Simulation summary

crystal	system	method	remark	result
wurtzite AlN with 25% Zn and 25% Sn on the cation sublattice	no applied stress, one quasirandom Al24Zn12Sn12N48 supercell, single-domain homogeneous reversal by way of the h-BN-type structure	HSE06 on r²SCAN+rVV10 geometries	-	calculated band gap (at the transition state) 1.43 eV
rock salt AlN with Mg on 37.5% of the cation sites and W on 12.5% of the cation sites	stress-free, one quasi-random Al24Mg18W6N48 cell	PBEsol	the same calculation in HSE06 missed its lab check	calculated band gap (counting any defect levels) 0.82 eV
antipolar orthorhombic (Pbca) ZrO2 with Sn on 6.25% of the cation sites	clamped to the polar phase's (001) plane at +2% biaxial strain, in its own lowest orientation, one quasi-random Zr30Sn2O64 cell	r²SCAN+rVV10	not checked against measurements	calculated band gap (counting any defect levels) 4.10 eV
antiparallel bilayer in AbC BaC stacking made of CdI2-type ZnBr2 lying on ZrS2	sites labeled bottom to top, uppercase for anions and lowercase for cations, strained to the same lattice parameter	r²SCAN+rVV10	not checked against measurements	calculated band gap 1.58 eV
antipolar o-HfO2 (Pbca) with 6.25% Y cation substitution compensated by 1.56% vacancies on the O sublattice	in-plane lattice fixed to the polar phase's (001) plane at -3% biaxial strain, most stable orientation of this phase, one Hf30Y2O63 special quasirandom structure	HSE06 on r²SCAN+rVV10 geometries	not checked against measurements	calculated band gap (counting any defect levels) 5.42 eV
polar orthorhombic (Pca21) Hf0.5Zr0.5O2 with Sn on 6.25% of the cation sites	(001) film at +2% biaxial strain, one quasi-random Hf15Zr15Sn2O64 cell	HSE06 on r²SCAN+rVV10 geometries	not checked against measurements	calculated band gap (counting any defect levels) 5.42 eV
polar orthorhombic (Pca21) ZrO2 with Lu on 6.25% of the cation sites and compensating vacancies on 1.56% of the O sites	(111) film at +2% biaxial strain, one quasi-random Zr30Lu2O63 cell, uniform polarization reversal with the polar and spacer layers swapping roles	HSE06 on r²SCAN+rVV10 geometries	-	calculated band gap (at the transition state) 5.19 eV
calcium-doped ZnS, hexagonal BN-like polymorph with planarity enforced, 8.33% cation-site doping	0 GPa, Zn44Ca4S48 quasirandom supercell, single configuration	HSE06 on r²SCAN+rVV10 geometries	this method missed its lab check	calculated band gap (counting any defect levels) 2.68 eV
non-polar orthorhombic (Pbcn) HfO2 with La on 3.12% of the cation sites and V on 3.12% of the cation sites	stress-free, one quasi-random Hf30LaVO64 cell	HSE06 on r²SCAN+rVV10 geometries	not checked against measurements	calculated band gap (counting any defect levels) 3.61 eV
layered hexagonal GaN alloyed with Ca and Sn (12.5% and 12.5% of the cation sublattice, respectively), flat layers imposed	0 GPa, Ga36Ca6Sn6N48 quasirandom supercell, single configuration	HSE06 on r²SCAN+rVV10 geometries	this method missed its lab check	calculated band gap (counting any defect levels) 1.75 eV
antipolar o-ZrO2 (Pbca) with 6.25% of cation sites occupied by Ge and 6.25% by Sn	0 GPa, Zr28Ge2Sn2O64 quasirandom supercell, single configuration	HSE06 on r²SCAN+rVV10 geometries	not checked against measurements	calculated band gap (counting any defect levels) 4.99 eV
wurtzite Al0.67Sc0.33N co-doped with Hf on 4.17% of cation sites and C on 4.17% of anion sites	0 GPa, Al30Sc16Hf2C2N46 quasirandom supercell, single configuration	HSE06 on r²SCAN+rVV10 geometries	this method missed its lab check	calculated band gap (counting any defect levels) 3.34 eV
monolayer PtS2 on a polar monolayer of CuBiP2S6	√3×√3 on 1×1 cells, rotated by 30°, the polar layer strained to fit, the polar layer's dipole towards PtS2, which lies on its side with the Cu	r²SCAN+rVV10	not checked against measurements	calculated band gap 1.45 eV
antipolar o-HfO2 (Pbca) with 6.25% Gd cation substitution compensated by 1.56% vacancies on the O sublattice	in-plane lattice fixed to the polar phase's (111) plane at +1% biaxial strain, most stable orientation of this phase, one Hf30Gd2O63 special quasirandom structure	PBEsol	not checked against measurements; 4f levels left out	calculated band gap (counting any defect levels) 4.00 eV
wurtzite GaN with 25% Ca and 25% Sn on the cation sublattice	no applied stress, one quasirandom Ga24Ca12Sn12N48 supercell, single-domain homogeneous reversal by way of the h-BN-type structure	HSE06 on r²SCAN+rVV10 geometries	-	calculated band gap (at the transition state) 1.03 eV
anatase polymorph of TiO2 with 2 Y and 1 Mo incorporated substitutionally at Ti sites for every 16 formula units	stress-free P1 structure, lowest-energy arrangement identified	HSE06 on r²SCAN+rVV10 geometries	not checked against measurements	calculated band gap 3.44 eV